Simulation summary

Q: What does MGGAC give for GaAl2Mn (P63/mmc, no. 194) (parallel spins)?
A: The calculated E_gap is 0.00 eV.

Task: estimate the evGW0@r2SCAN result for GeCl3 (R-3).
Answer: calculated E_gap 7.11 eV

Task: estimate the r²SCAN result for Cd2Eu (Imma, no. 74).
Answer: calculated E_gap 0.00 eV

Task: estimate the HSE06 result for H4GeNCl3 (R3, no. 146).
Answer: calculated E_gap 2.90 eV

Task: estimate the rVV10 result for Si2HCl5 (P21/c, no. 14).
Answer: calculated E_gap 4.63 eV

Task: estimate the OFR2 result for gamma-PbGe4O9 (+2.4% strain applied along the [100] axis).
Answer: calculated E_gap 3.77 eV

Task: estimate the PBEsol+DMFT result for Pd5AuP (P4/mmm).
Answer: calculated E_gap 0.00 eV

Task: estimate the HISS result for C14 Cr2Ti (biaxial ε∥ = -2%, (0001) plane).
Answer: calculated E_gap 0.00 eV